Simulation summary

Within PBE+U, VAlO3 (#148) is found to have a lattice parameter a of 4.963 Å and a c lattice constant of 13.69 Å. W2CuAl5 (#123) (+0.8% biaxial strain in the (110) plane) was studied in DFT-PBE, where its lattice parameter a equals 3.793 Å, its c lattice constant equals 8.316 Å, its volumetric mass density equals 7.859 g/cm^3, its average nearest-neighbor distance equals 2.668 Å, its shortest W nearest-neighbour distance equals 2.668 Å and its largest W–ligand distance in the first coordination shell equals 2.882 Å. LaTiO2S (#123) was studied in DFT-PBE, where its lattice parameter a equals 4.000 Å, its c lattice constant equals 4.796 Å, its volumetric mass density equals 5.427 g/cm^3, its average nearest-neighbor distance equals 2.245 Å, its shortest Ti nearest-neighbour distance equals 2.000 Å and its largest Ti–ligand distance in the first coordination shell equals 2.000 Å. Within DFT-PBEsol, GeSi2 (#164) (+1.2% uniaxial strain along [1-100]) is found to have a lattice parameter a of 3.927 Å, a c lattice constant of 9.505 Å, a volumetric mass density of 3.395 g/cm^3, an average nearest-neighbor distance of 2.365 Å, a shortest Ge nearest-neighbour distance of 2.392 Å and a largest Ge–ligand distance in the first coordination shell of 2.455 Å. Within DFT-PBEsol, Sr3Ru2S7 (#12) (at 1 GPa) is found to have a lattice parameter a of 6.147 Å, a lattice parameter b of 6.281 Å, a c lattice constant of 13.07 Å, a volumetric mass density of 4.652 g/cm^3 and an average nearest-neighbor distance of 2.476 Å. Si2CGe (P-6m2) (at 1 GPa) was studied in rVV10, where its lattice parameter a equals 3.638 Å, its c lattice constant equals 7.324 Å, its volumetric mass density equals 2.785 g/cm^3, its average nearest-neighbor distance equals 2.101 Å, its shortest Ge nearest-neighbour distance equals 2.101 Å and its largest Ge–ligand distance in the first coordination shell equals 2.101 Å. Within DFT (r2SCAN), TaNb2N3 (Immm) (at 4 GPa) is found to have a lattice parameter a of 3.101 Å, a lattice parameter b of 4.386 Å, a c lattice constant of 9.376 Å, a volumetric mass density of 10.65 g/cm^3, an average nearest-neighbor distance of 2.167 Å and a shortest Ta nearest-neighbour distance of 2.137 Å. Within rev-vdW-DF2, ordered W0.5Mo0.5SeTe (#156) is found to have a lattice parameter a of 3.418 Å, a c lattice constant of 13.53 Å, a volumetric mass density of 8.406 g/cm^3 and an average nearest-neighbor distance of 2.613 Å. Within DFT-PBEsol, Hf2CdP2 (#99) (at 10 GPa) is found to have a lattice parameter a of 4.220 Å, a c lattice constant of 5.847 Å, a volumetric mass density of 8.473 g/cm^3, an average nearest-neighbor distance of 2.471 Å and a mean bond length between the Hf site and its 4 nearest neighbours of 2.544 Å. β1-NiZn (-1% uniaxial strain along [110]) was studied in DFT-PBE, where its lattice parameter a equals 2.700 Å, its c lattice constant equals 3.313 Å, its volumetric mass density equals 8.533 g/cm^3, its average nearest-neighbor distance equals 2.521 Å, its shortest Zn nearest-neighbour distance equals 2.521 Å and its largest Zn–ligand distance in the first coordination shell equals 2.700 Å. Measurements on unstrained NiZn (tetragonal, P4/mmm) find a = 2.751, c = 3.211 Å. Within DFT-PBE, PdCrO2 (#12) (+1.5% uniaxial strain along [010]) is found to have a lattice parameter a of 4.979 Å, a lattice parameter b of 3.021 Å, a c lattice constant of 6.298 Å, a volumetric mass density of 6.898 g/cm^3, an average nearest-neighbor distance of 1.990 Å and a shortest Cr nearest-neighbour distance of 1.978 Å. Within DFT-PBEsol, Na5Cl4Br (R-3m) (-0.75% biaxial strain in the (0001) plane) is found to have a lattice parameter a of 3.971 Å, a c lattice constant of 49.35 Å, a volumetric mass density of 2.488 g/cm^3, an average nearest-neighbor distance of 2.812 Å, a shortest Na nearest-neighbour distance of 2.801 Å and a largest Na–ligand distance in the first coordination shell of 2.907 Å.